r²SCAN gives a neutral O vacancy in Sr2CdIrO6 (P21/c) (O-rich) a formation enthalpy of 3.2 eV.
G0W0 with the Bethe-Salpeter equation (from r²SCAN) predicts that elpasolite Cs2AgSbCl6 has a lowest direct exciton energy (G0W0+BSE) of 3.40 eV and a theoretical exciton binding energy E_b accounted for in the optical band gap of 0.47 eV.